orthorhombic beryllium silicon nitride [Pna21, No. 33] (5 GPa) was studied in DFT (PBEsol), where its lowest optical-branch frequency at the BZ center (negative for an imaginary mode) equals 287.3 cm-1, its relative permittivity εr (electronic contribution, averaged over directions) equals 4.586 and its long-wavelength refractive index n∞ averaged over polarisation directions equals 2.142.
Within SG4, orthorhombic VIr (uniaxial [100] strain of -1.5%, laterally clamped) is found to have a lowest optical-branch frequency at the BZ center (negative for an imaginary mode) of 126.5 cm-1.
Ba3CuN2O [P4/mmm, No. 123] was studied in r2SCAN meta-GGA, where its lowest optical-branch frequency at the BZ center (negative for an imaginary mode) equals 62.55 cm-1.
Cd2Ga2S5 [P-3m1] (on the lattice of Mg2Ga2S5) was studied in HSE06+D3, where its lowest optical-branch frequency at the BZ center (negative for an imaginary mode) equals 41.39 cm-1.